First-principles data

We ran HSE on interstitial Ru in ZrSiO4 (space group I41/amd) and found that its distance from the Ru atom to its nearest neighbour, O (charge -2) is 2.04 Å.